## PtRh4Ti5 (P4/mmm)
r2SCAN results
remark: without LO-TO splitting
highest zone-center phonon frequency: 291 cm-1

## ordered AlP0.4As0.6 (I-4m2)
GFN1-xTB (tight binding) results
remark: without LO-TO splitting
highest zone-center phonon frequency: 410 cm-1

## MgRhCuSn (F-43m)
PBEsol results
remark: without LO-TO splitting
highest zone-center phonon frequency: 267 cm-1

## CdCN2 (cadmium cyanamide) (R-3m), +1% biaxial strain parallel to (0001), zero out-of-plane strain
r2SCAN+D3(BJ)-ATM results
remark: without LO-TO splitting
highest zone-center phonon frequency: 2033 cm-1

## Ti2NbV2Fe (C2/m), -3% biaxial strain in the (100) plane
r2SCAN results
remark: without LO-TO splitting
highest zone-center phonon frequency: 399 cm-1

## VW2NbC4 (Cmmm)
PET-MAD-S 1.6 (machine-learned potential) results
remark: without LO-TO splitting
highest zone-center phonon frequency: 701 cm-1

## TaTi2Mo3 (P4/mmm)
PET-MAD-S 1.6 (machine-learned potential) results
remark: without LO-TO splitting
highest zone-center phonon frequency: 268 cm-1

## In3BN3P (P3m1)
r2SCAN results
remark: doubtful; without LO-TO splitting
highest zone-center phonon frequency: 919 cm-1